{"compound": "ordered ZrSe0.5S1.5", "space_group": "Imm2, #44", "system": "interstitial silver atom", "method": "r2SCAN+rVV10", "volume that one added Ag atom takes up [Å³]": 12.3, "change of the cell's net moment with one Ag atom added [μB]": 0.00}
{"compound": "TaVO5", "space_group": "Pnma, #62", "system": "interstitial silver atom", "method": "DFT-r2SCAN", "volume that one added Ag atom takes up [Å³]": -11.7, "change of the cell's net moment with one Ag atom added [μB]": 0.00}
{"compound": "Mg4HfTe6", "space_group": "P-31m", "system": "interstitial Ag", "method": "r2SCAN+rVV10", "remark": "in a cell of 22 atoms", "volume that one added Ag atom takes up [Å³]": 10.0}
{"compound": "HfSeS", "space_group": "F-43m, #216", "system": "interstitial silver atom", "method": "r2SCAN+rVV10", "volume that one added Ag atom takes up [Å³]": 7.9, "change of the cell's net moment with one Ag atom added [μB]": 0.00}
{"compound": "NaScTi2Se2S4", "space_group": "C2/m, #12", "system": "interstitial silver atom", "method": "r2SCAN+rVV10", "volume that one added Ag atom takes up [Å³]": 3.1, "change of the cell's net moment with one Ag atom added [μB]": 0.00}
{"compound": "ScMo(PO4)3", "space_group": "R-3, #148", "system": "interstitial silver atom", "method": "DFT-r2SCAN", "volume that one added Ag atom takes up [Å³]": 8.7, "change of the cell's net moment with one Ag atom added [μB]": 1}
{"compound": "PbHg6Al8Te20", "space_group": "I-4, #82", "system": "interstitial silver atom", "method": "DFT-r2SCAN", "volume that one added Ag atom takes up [Å³]": 28.2, "change of the cell's net moment with one Ag atom added [μB]": 0.99}
{"compound": "HgCd3Te4", "space_group": "P-43m", "system": "interstitial Ag", "method": "r2SCAN+rVV10", "volume that one added Ag atom takes up [Å³]": 19.3, "change of the cell's net moment with one Ag atom added [μB]": 0.00}
{"compound": "Mg16GeTe18", "space_group": "P3", "system": "interstitial Ag", "method": "r2SCAN+rVV10", "remark": "in a cell of 35 atoms", "volume that one added Ag atom takes up [Å³]": 23.3}
{"compound": "In2Se2S", "space_group": "I41/amd, #141", "system": "interstitial silver atom", "method": "r2SCAN+rVV10", "volume that one added Ag atom takes up [Å³]": 1.3, "change of the cell's net moment with one Ag atom added [μB]": 0.00}
{"compound": "In2(CN2)3", "space_group": "R-3c, #167", "system": "interstitial silver atom", "method": "DFT-r2SCAN", "volume that one added Ag atom takes up [Å³]": 3.5, "change of the cell's net moment with one Ag atom added [μB]": 0.00}
{"compound": "Cd14GeTe16", "space_group": "Pmm2, #25", "system": "interstitial silver atom", "method": "r2SCAN+rVV10", "volume that one added Ag atom takes up [Å³]": 32.6, "change of the cell's net moment with one Ag atom added [μB]": 0.00}
{"compound": "Mg30SnSe32", "space_group": "Amm2, #38", "system": "interstitial silver atom", "method": "r2SCAN+rVV10", "volume that one added Ag atom takes up [Å³]": 9.3, "change of the cell's net moment with one Ag atom added [μB]": 0.93}
{"compound": "TlHgInTe4", "space_group": "I-4, #82", "system": "interstitial silver atom", "method": "r2SCAN+rVV10", "volume that one added Ag atom takes up [Å³]": 30.0, "change of the cell's net moment with one Ag atom added [μB]": 0.00}
{"compound": "In4Se5S", "space_group": "I-4m2", "system": "interstitial Ag", "method": "r2SCAN+rVV10", "volume that one added Ag atom takes up [Å³]": 12.6, "change of the cell's net moment with one Ag atom added [μB]": 0.00}
{"compound": "Li8Cd4InSn2SbTe16", "space_group": "Pm, #6", "system": "interstitial silver atom", "method": "DFT-r2SCAN", "remark": "with one Li atom pushed out of its site", "volume that one added Ag atom takes up [Å³]": 11.8}
{"compound": "Mg2SnTe4", "space_group": "I-4, #82", "system": "interstitial silver atom", "method": "r2SCAN+rVV10", "volume that one added Ag atom takes up [Å³]": 30.3, "change of the cell's net moment with one Ag atom added [μB]": 0.00}
{"compound": "Mg25SnSe27", "space_group": "Imm2", "system": "interstitial Ag", "method": "r2SCAN+rVV10", "volume that one added Ag atom takes up [Å³]": 9.0, "change of the cell's net moment with one Ag atom added [μB]": 0.00}